Computed values

When GeO2S2Si in C2, #5 is calculated with GGA-PBE (remark: doubtful: the cell and its end members may not have kept one structure), the ΔH_mix relative to GeSiO4 (I-4) and GeSiS4 (I-4) is 64.62 meV/atom.